According to DFT-LDA, InS [Fm-3m] (at 1.5 GPa) (remark: doubtful: it includes the strain energy of another functional's geometry) has an enthalpy relative to the I4/mmm structure of 65.66 meV/atom.